Simulation summary

According to PET-MAD-S 1.6 (machine-learned potential), ScGe (No. 62) has an atomic volume of 19.1 Å³/atom. At the r2SCAN+rVV10 level, CoPtSe4 (No. 12) shows a formation enthalpy of -0.38 eV/atom. At the DFT (PBEsol) level, a neutral cobalt monovacancy (next to 1 Al, 4 Co and 7 Cu) in Co4Cu7Al (No. 8) (36-atom host supercell) shows an average outward movement of the atoms coordinating the defect site of -0.015 angstrom and a largest displacement of a host atom of 0.142 angstrom. At the PBEsol+SOC level, NdTlS2 (No. 166) shows a magnetic moment of 0.74 μB/atom.